Computed values

When an Ir_Mg center in ordered Mg0.75Cd0.25Te (space group P-43m, cubic) (an ordered alloy) is calculated with DD-RSH-CAM, the r_min(Ir–Te), charge state q = +2 is 2.54 Å, the iridium displacement from the lattice site in the +2 charge state is 0.11 Å, the r_min(Ir–Te), charge state q = +1 is 2.60 Å, the iridium displacement from the lattice site in the +1 charge state is 0.02 Å, the r_min(Ir–Te), charge state q = 0 is 2.68 Å and the iridium displacement from the lattice site in the 0 charge state is 0.01 Å.